DFT results

r²SCAN gives Ga3 La3 Pt2 [Cmcm] a color coordinate L* of 76, an a* coordinate in CIELAB color space of 5, a CIELAB b* of 12 and a CIELAB chroma of 13.

r2SCAN + spin-orbit coupling gives I1 S1 Sc1 [Pmmn] a valence-band spin-splitting energy of 0.00 meV, a VB spin-splitting coefficient α of 0.00 eV Å, an energy separation of the spin-split conduction bands of 0.00 meV and a spin-splitting coefficient α for conduction electrons of 0.00 eV Å.